Calculations on the CdGaSbSe(11-20) surface (space group R3m) (film thickness 10.8 Å) with DFT (PBEsol) yield a specific surface energy of 0.42 J/m². Calculations on the La3Ag4Sn2Ge2(110) surface (space group C2/m) (film thickness 12.9 Å) with HSEsol (remark: doubtful: it includes the strain energy of another functional's geometry) yield a specific surface energy of 1.20 J/m². Calculations on the Ga2Al2PSb3(010) surface (space group Cm) (film thickness 8.4 Å) with DFT (r2SCAN) yield a specific surface energy of 0.61 J/m². With DFT (PBEsol), we obtain for the W4C3(11-20) surface (space group R-3m) (film thickness 7.5 Å) a specific surface energy of 2.78 J/m². Calculations on the Rh2AgSi(110) surface (space group P4/mmm) (film thickness 4.0 Å) with MACE-MPA-0 (machine-learned potential) yield a specific surface energy of 1.55 J/m². With DFT (r2SCAN), we obtain for the (100) surface of AgIBr2 (space group C2/m) (7.4 Å film) a specific surface energy of 0.09 J/m². Calculations on the (110) surface of Sr5CaZn4 (space group P4/mmm) (5.4 Å film) with hybrid DFT (HSE06) (remark: doubtful: it includes the strain energy of another functional's geometry) yield a specific surface energy of 0.46 J/m². With PET-OMat-S (machine-learned potential), we obtain for the YCu4P2(001) surface (space group P42/mnm) (film thickness 9.4 Å) a specific surface energy of 1.20 J/m². Calculations on the orthorhombic LuFeO3(100) surface (film thickness 11.0 Å) with r2SCAN+rVV10 (remark: doubtful: it includes the strain energy of another functional's geometry) yield a specific surface energy of 1.56 J/m². With PET-OMat-S (machine-learned potential), we obtain for the Si4CGe3(100) surface (space group I-42m) (film thickness 13.1 Å) a specific surface energy of 1.28 J/m². Calculations on the V8AlGe2(100) surface (space group C2/m) (film thickness 10.8 Å) with HISS (remark: doubtful: it includes the strain energy of another functional's geometry) yield a specific surface energy of 2.39 J/m². Calculations on the InTeS(001) surface (space group P21/c) (film thickness 13.2 Å) with HSE12 (remark: doubtful: it includes the strain energy of another functional's geometry) yield a specific surface energy of 0.17 J/m².